Calculated properties

Within PBEsol0, NaCuMnTeSe (P3m1) (1 + 1 superlattice) is found to have a calculated band gap of 1.4 eV. tetragonal Y3CdN (P4/mmm) was studied in GGA-PBEsol, where its calculated band gap equals 0.0 eV. tetragonal LiMgYAg (I-4m2) (3/3 superlattice) was studied in GGA-PBEsol, where its calculated band gap equals 0.0 eV. orthorhombic La4GePTe2 (Cmmm) was studied in r2SCAN+SOC, where its calculated band gap equals 0.0 eV.